First-principles data

crystal	space group	theory	remark	largest site-resolved magnetic moment [μB]	magnetic polarization J [T]	absolute DOS spin polarization at E_F [%]
SrSc3As3	P3m1, no. 156	r2SCAN	the magnetic order is undecided	0.10	0.01	5